{"formula": "Ge (100) (Fd3̄m)/ZnSnP₂ (100) (I4̄2d) stack, coincidence cell 2", "xc": "HSE", "remark": "this method missed its lab check", "valence band offset of Ge with respect to ZnSnP₂ [eV]": 0.75, "conduction band offset of Ge with respect to ZnSnP₂ [eV]": -0.26}
{"formula": "GaP (110) (F4̄3m)/NbRuSb (110) (F4̄3m) stack", "xc": "r2SCAN+rVV10 with HSE06 band edges", "valence band offset of GaP with respect to NbRuSb [eV]": -0.12, "conduction band offset of GaP with respect to NbRuSb [eV]": 1.10}
{"formula": "InGaP₂ (112) (P4̄m2) [zincblende (110)]/Ge (110) (Fd3̄m) stack, coincidence cell 2", "xc": "r2SCAN+rVV10 with HSE06 band edges", "remark": "not checked against measurements", "valence band offset of InGaP₂ with respect to Ge [eV]": -0.94, "conduction band offset of InGaP₂ with respect to Ge [eV]": 0.17}
{"formula": "ZnSiAs₂ (100) (I4̄2d)/InGaN₂ (100) (Pmc2₁) [wurtzite (11-20)] stack", "xc": "r2SCAN+rVV10 with HSE06 band edges", "valence band offset of ZnSiAs₂ with respect to InGaN₂ [eV]": 1.02, "conduction band offset of ZnSiAs₂ with respect to InGaN₂ [eV]": 1.12}
{"formula": "CoAl₂O₄ (100) (Fd3̄m)/Co₃O₄ (100) (Fd3̄m) stack", "xc": "r2SCAN+rVV10 with HSE06 band edges", "valence band offset of CoAl₂O₄ with respect to Co₃O₄ [eV]": -0.17, "conduction band offset of CoAl₂O₄ with respect to Co₃O₄ [eV]": 1.72}
{"formula": "BeSe (110) (F4̄3m)/SrWO₄ (001) (I4₁/a) stack", "xc": "r2SCAN+rVV10 with HSE06 band edges", "valence band offset of BeSe with respect to SrWO₄ [eV]": 3.45, "conduction band offset of BeSe with respect to SrWO₄ [eV]": 0.83}
{"formula": "HfGeO₄ (001) (I4₁/a)/BAs (100) (F4̄3m) stack", "xc": "r2SCAN+rVV10 with HSE06 band edges", "valence band offset of HfGeO₄ with respect to BAs [eV]": -5.25, "conduction band offset of HfGeO₄ with respect to BAs [eV]": -0.76}
{"formula": "Tl₂O (0001) (R3̄m)/HfS₂ (0001) (P3̄m1) stack", "xc": "r2SCAN+rVV10 with HSE06 band edges", "valence band offset of Tl₂O with respect to HfS₂ [eV]": 1.19, "conduction band offset of Tl₂O with respect to HfS₂ [eV]": 0.30}
{"formula": "Pnma PbBr2(100) on F-43m CdSe(110)", "xc": "r2SCAN+rVV10 with HSE06 band edges", "valence band offset of PbBr₂ with respect to CdSe [eV]": -1.40}
{"formula": "AlAs (110) (F4̄3m)/InGaAs₂ (100) (P4̄m2) [zincblende (110)] stack, coincidence cell 2", "xc": "r2SCAN+rVV10 with dielectric-dependent hybrid r2SCAN band edges", "remark": "not checked against measurements", "valence band offset of AlAs with respect to InGaAs₂ [eV]": -0.88, "conduction band offset of AlAs with respect to InGaAs₂ [eV]": 0.77}
{"formula": "InAs (110) (F4̄3m)/GeO₂ (110) (P4₂/mnm) stack", "xc": "r2SCAN+rVV10 with HSE06 band edges", "valence band offset of InAs with respect to GeO₂ [eV]": 2.69, "conduction band offset of InAs with respect to GeO₂ [eV]": -0.76}
{"formula": "P21/c La2SiO5(10-1) on R-3 CaPdF6(01-12)", "xc": "r2SCAN+rVV10 with HSE06 band edges", "valence band offset of La₂SiO₅ with respect to CaPdF₆ [eV]": 2.71, "conduction band offset of La₂SiO₅ with respect to CaPdF₆ [eV]": 4.51}
{"formula": "FeF₂ (001) (P4₂/mnm)/MgAl₂Se₄ (0001) (R3̄m) stack", "xc": "r2SCAN+rVV10 with HSE06 band edges", "valence band offset of FeF₂ with respect to MgAl₂Se₄ [eV]": 0.38, "conduction band offset of FeF₂ with respect to MgAl₂Se₄ [eV]": 2.13}
{"formula": "Pnma LaBO3(101) on P42/nmc HfO2(001)", "xc": "r2SCAN+rVV10 with HSE06 band edges", "valence band offset of LaBO₃ with respect to HfO₂ [eV]": 0.76, "conduction band offset of LaBO₃ with respect to HfO₂ [eV]": 1.19}
{"formula": "Fm-3m K2Se(111) on P63mc BeO(0001)A", "xc": "r2SCAN+rVV10 with HSE06 band edges", "valence band offset of K₂Se with respect to BeO [eV]": 2.53, "conduction band offset of K₂Se with respect to BeO [eV]": -4.10}
{"formula": "ThOTe (001) (P4/nmm)/CdS (101̄0) (P6₃mc) stack", "xc": "r2SCAN+rVV10 with HSE06 band edges", "valence band offset of ThOTe with respect to CdS [eV]": 1.10, "conduction band offset of ThOTe with respect to CdS [eV]": -0.55}
{"formula": "Fe₂O₃ (0001) (R3̄c)/CdSe (111)A (F4̄3m) stack", "xc": "r2SCAN+rVV10 with HSE06 band edges", "valence band offset of Fe₂O₃ with respect to CdSe [eV]": -0.72, "conduction band offset of Fe₂O₃ with respect to CdSe [eV]": 1.33}
{"formula": "P42/nmc HfO2(001) on P63mc ZnO(10-10)", "measured": "the interface of ZnO with HfO2: conduction band offset 2.29 eV (HfO2's edge is the higher)", "xc": "r2SCAN+rVV10 with HSE06 band edges", "valence band offset of HfO₂ with respect to ZnO [eV]": -1.11, "conduction band offset of HfO₂ with respect to ZnO [eV]": 2.67}
{"formula": "Al₂O₃ (100) (C2/m)/Rb₂HgO₂ (001) (I4/mmm) stack", "xc": "r2SCAN+rVV10 with HSE06 band edges", "valence band offset of Al₂O₃ with respect to Rb₂HgO₂ [eV]": -3.23, "conduction band offset of Al₂O₃ with respect to Rb₂HgO₂ [eV]": 0.01}
{"formula": "Cu₂CdSnS₄ (001) (I4̄2m)/InN (101̄0) (P6₃mc) stack", "xc": "r2SCAN+rVV10 with HSE06 band edges", "valence band offset of Cu₂CdSnS₄ with respect to InN [eV]": 0.31, "conduction band offset of Cu₂CdSnS₄ with respect to InN [eV]": 0.70}
{"formula": "KYS₂ (0001) (R3̄m)/SrY₂O₄ (100) (Pnma) stack", "xc": "r2SCAN+rVV10 with HSE06 band edges", "valence band offset of KYS₂ with respect to SrY₂O₄ [eV]": 1.19, "conduction band offset of KYS₂ with respect to SrY₂O₄ [eV]": -0.86}
{"formula": "MgO (100) (Fm3̄m)/BaO (100) (Fm3̄m) stack", "xc": "r2SCAN+rVV10 with HSE06 band edges", "valence band offset of MgO with respect to BaO [eV]": -1.10, "conduction band offset of MgO with respect to BaO [eV]": 2.37}
{"formula": "CaPtF₆ (011̄2) (R3̄)/As₂Te₃ (001) (C2/m) stack", "xc": "r2SCAN+rVV10 with HSE06 band edges", "valence band offset of CaPtF₆ with respect to As₂Te₃ [eV]": -3.78, "conduction band offset of CaPtF₆ with respect to As₂Te₃ [eV]": 0.21}
{"formula": "F-43m ZnSe(110) on P-4m2 Ga2AsP(100) [zincblende (110)], fit 3", "xc": "r2SCAN+rVV10", "remark": "this method missed its lab check", "valence band offset of ZnSe with respect to Ga₂AsP [eV]": -0.73, "conduction band offset of ZnSe with respect to Ga₂AsP [eV]": -0.34}
{"formula": "R-3m RbTmO2(10-14) on Cc Cu2GeS3(010)", "xc": "r2SCAN+rVV10 with HSE06 band edges", "remark": "4f levels left out", "valence band offset of RbTmO₂ with respect to Cu₂GeS₃ [eV]": -1.35, "conduction band offset of RbTmO₂ with respect to Cu₂GeS₃ [eV]": 2.53}
{"formula": "HfZrO₄ (001) (P2₁) [ferroelectric hafnia (100)]/LuNbO₄ (010) (C2/c) stack", "xc": "r2SCAN+rVV10 with HSE06 band edges", "valence band offset of HfZrO₄ with respect to LuNbO₄ [eV]": 0.16, "conduction band offset of HfZrO₄ with respect to LuNbO₄ [eV]": 0.68}
{"formula": "CdGeAs₂ (101) (I4̄2d)/CdSiAs₂ (101) (I4̄2d) stack, coincidence cell 2", "xc": "r2SCAN+rVV10", "remark": "not checked against measurements", "valence band offset of CdGeAs₂ with respect to CdSiAs₂ [eV]": 0.24, "conduction band offset of CdGeAs₂ with respect to CdSiAs₂ [eV]": -0.76}
{"formula": "AlInAs₂ (100) (P4̄m2) [zincblende (110)]/BaTiO₃ (100) (Amm2) stack", "xc": "r2SCAN+rVV10 with HSE06 band edges", "valence band offset of AlInAs₂ with respect to BaTiO₃ [eV]": 3.12, "conduction band offset of AlInAs₂ with respect to BaTiO₃ [eV]": 1.01}
{"formula": "Ga₂AsP (100) (P4̄m2) [zincblende (110)]/Si (110) (Fd3̄m) stack", "xc": "r2SCAN+rVV10", "remark": "not checked against measurements", "valence band offset of Ga₂AsP with respect to Si [eV]": -0.07, "conduction band offset of Ga₂AsP with respect to Si [eV]": 0.57}
{"formula": "InGaSb₂ (112) (P4̄m2) [zincblende (110)]/CdSnAs₂ (110) (I4̄2d) stack, coincidence cell 2", "xc": "r2SCAN+rVV10", "remark": "not checked against measurements", "valence band offset of InGaSb₂ with respect to CdSnAs₂ [eV]": 0.63, "conduction band offset of InGaSb₂ with respect to CdSnAs₂ [eV]": 0.48}
{"formula": "CuI (110) (F4̄3m)/SiO₂ (110) (I4̄2d) stack", "xc": "r2SCAN+rVV10 with HSE06 band edges", "valence band offset of CuI with respect to SiO₂ [eV]": 4.27, "conduction band offset of CuI with respect to SiO₂ [eV]": -1.00}
{"formula": "XeF₃ (010) (P2₁/c)/HgCdTe₂ (100) (P4̄m2) [zincblende (110)] stack", "xc": "r2SCAN+rVV10 with HSE06 band edges", "valence band offset of XeF₃ with respect to HgCdTe₂ [eV]": -1.65, "conduction band offset of XeF₃ with respect to HgCdTe₂ [eV]": 2.15}